{"formula": "α-cristobalite SiO₂(101) slab bearing 4.9 single silanols (≡Si-OH) per square nanometer of surface", "case": "band of the bend of OH bonded to Si (mixed with the Si-O stretch of OH bonded to Si; motion of the slab's own bonds; the lower in wavenumber of 2 such; one mode per cell) at the reacting site before the step Zn-O-H* + Hf(NMe2)4 → Zn-O-Hf(NMe2)3* + HNMe2 (earlier: ZnMe2 binds at O-H and loses Me as CH4, then H2O replaces the grafted group's Me with OH, releasing CH4), 1.6 nm² cell", "xc": "r2SCAN+rVV10", "remark": "not checked against measurements", "infrared intensity (per cell, field normal to the surface) [km/mol]": 10}